First-principles data

Zr2CSb (P63/mmc); MACE-MPA-0 (machine-learned potential); lowest optical phonon frequency at Γ (imaginary shown as negative): 73.58 cm⁻¹
CaGe2O5 (P-1), +2% (100) biaxial strain; PET-OMat-S (machine-learned potential); lowest optical phonon frequency at Γ (imaginary shown as negative): 82.19 cm⁻¹